Calculated properties

With r²SCAN+rVV10 with HSE06 band edges, we obtain for nickel at the bismuth position in SrBi2O4 (strontium bismuth oxide) in No. 12 (Wyck. 4i, x/a = 0.42, y/b = 0, z/c = 0.73) (remark: further charges may be stable) a unpaired electrons (charge +1) of 2, a unpaired electrons (charge 0) of 1, a unpaired electrons (charge -1) of 2 and a unpaired electrons (charge -2) of 1.